First-principles data

[PBEsol] Ag2Ba2S2Se (space group C2/m), (001) facet, 11.9 Å thick film: electron affinity (EA) = 3.05 eV
[r²SCAN] SnInSe3, 2D sheet: electron affinity (EA) = 4.74 eV